At the TASK level, interstitial O near the Al2O3/GaAs(001) interface, the GaAs being Ga-terminated (8.1 Å into the GaAs from interface 2, the lower cation-terminated (001) face of GaAs against Al2O3, bonded to 1 As + 1 Ga at charge 0, bonded to 4 Ga at charge -2) (remark: one site in one model; a metastable level in HSE06; the same calculation in HSE06 missed its lab check) shows a (-1/-2) charge transition level above the VBM of GaAs of 0.15 eV.